Simulation summary

compound	system	method	remark	shortest bond length O-Hf [Å]	longest bond length O-Hf [Å]
fluorinated m-HfO2(-111) at a coverage of 18.3 F atoms nm⁻²	surface O atom (bonded to 3 Hf; 4.7 Å below the adsorbate-free surface's top heavy atom; one of 2 alike) beside intact adsorbed TaCl5, coverage = 0.76/nm2	r²SCAN+rVV10	the surface is metastable, as it has a lower form; partly dissociated, with a bond stretched by over 18%; a bond of the surface opens	2.05	2.09